First-principles data

## Sc2As in P4/nmm
r2SCAN+SOC results
density of electronic states g(E) within roughly 0.2 eV on either side of the Fermi level: 0.743 states/eV per atom

## In2Al6As6BiSb in Cm
PET-MAD-S 1.6+D3(BJ) (machine-learned potential) results
heat of formation: -0.4 eV per atom